First-principles data

Crystal; Method; Work of separation [J m⁻²]; Shortest interfacial contact distance [angstrom]; Potential step due to the interface dipole [eV]
Fddd Sc2S3(001) on P-3m1 Ge2Sb2Te5(0001); r2SCAN+rVV10; 0.39; 3.21; 0.35